When LiMnGe (lithium manganese germanide) (P63/mmc, hexagonal) is calculated with r2SCAN meta-GGA, the magnetization M is 1.31 Bohr magnetons per atom.